Calculated properties

Q: What does r2SCAN + Boltzmann transport with a constant relaxation time give for BCl$_{6}$Sc$_{4}$ (space group Pbam) (DFT-r2SCAN optimised structure, c$_{0}$ < a$_{0}$ < b$_{0}$) (remark: this method missed its lab check on Hall coefficients for a constant mean free path; so anisotropic that a polycrystal's value can lie far from the mean)?
A: The ordinary low-field Hall coefficient R$_{H}$ for B ∥ a at 295 K (negative for electrons) is -13.7 ×10⁻¹⁰ m³/C, the ordinary Hall effect (OHE) coefficient in a weak b-axis magnetic field at 295 K (negative for electrons) is -13.7 ×10⁻¹⁰ m³/C, the low-field ordinary Hall coefficient R$_{H}$ at 295 K for B ∥ c is -98.7 ×10⁻¹⁰ m³/C and the ordinary R$_{H}$ at 295 K (low-field limit, directional average, negative if electron-like) is -42.1 ×10⁻¹⁰ m³/C.